Simulation summary

Se3Cl2 (space group P21/c), +1.2% uniaxial strain along [100] | PBE+D3(BJ) (remark: doubtful) | effective mass of electrons 1.01 mₑ
In2Ga3P2As3 (space group Imm2), -4.5% uniaxial strain along [001], other dimensions held | DFT (LDA) | effective mass of electrons 0.04 mₑ
rock-salt AgBr (space group Fm-3m), +0.5% biaxial strain in the (111) plane | AM05 | effective mass of electrons 0.20 mₑ [measured: unstrained AgBr (Fm-3m): electron mass = 0.287 m_e]
diamond (C), under biaxial strain of -3% in the (001) plane, other dimensions fixed | DFT-PBE | effective mass of electrons 0.40 mₑ [measured: unstrained C (diamond, Fd-3m): electron mass = 0.386 m_e (single crystal, conductivity, time-resolved cyclotron resonance)]
CdZnAl4O8 (space group F-43m) | DFT-PBE | effective mass of electrons 0.33 mₑ
HfSi5N8 (space group Pm) | DFT (r2SCAN) (remark: doubtful) | effective mass of electrons 1.43 mₑ
SnZnO3 (space group C2/m) | DFT-PBEsol | effective mass of electrons 0.17 mₑ
delafossite CuTaN2 (space group R-3m) | DFT-PBE (remark: doubtful) | effective mass of electrons 0.33 mₑ